DFT results

According to MACE-MPA-0+D3(BJ) (machine-learned potential), LaYAl2O6 in P-3m1, trigonal has a ΔEf of -3.36 eV atom⁻¹. At the GGA-PBEsol level, Fe2PtPd in Cmmm, orthorhombic shows a ΔEf of -0.13 eV atom⁻¹. At the GGA-PBE level, ZrTiN2 in P4/mmm shows a ΔEf of -1.68 eV atom⁻¹. According to PW91, W3MoO12 in I4mm (remark: doubtful: it includes the strain energy of another functional's geometry) has a ΔEf of -2.16 eV atom⁻¹. At the r2SCAN+D3(BJ) level, kesterite Ag2ZnSiSe4 (remark: doubtful: it includes the strain energy of another functional's geometry) shows a ΔEf of -0.45 eV atom⁻¹. According to PET-MAD-S 1.6 (machine-learned potential), InBAs2 in R3m, rhombohedral has a ΔEf of 0.14 eV atom⁻¹. According to GGA-PBEsol, La3ScBr3 in Pm-3m, cubic (remark: doubtful: it includes the strain energy of another functional's geometry) has a ΔEf of -1.06 eV atom⁻¹. According to GGA-PBEsol, Pb2ZrTiO6 in Amm2 (remark: doubtful: it includes the strain energy of another functional's geometry) has a ΔEf of -2.43 eV atom⁻¹.